First-principles data

r2SCAN predicts that InAs [F-43m] (in shear on (111) along [11-2], other stresses relaxed) has an In-As bond length (most elongated bond of this type) under a shear strain of 17.5% of 2.667 Å, an In-As bond length (most elongated bond of this type) under a shear strain of 21% of 2.674 Å, an In-As bond length (most elongated bond of this type) under a shear strain of 24.5% of 2.683 Å, an In-As bond length (most elongated bond of this type) under a shear strain of 28% of 2.692 Å, an In-As bond length (most elongated bond of this type) under a shear strain of 31.5% of 2.703 Å and an In-As bond length (most elongated bond of this type) under a shear strain of 35% of 2.713 Å.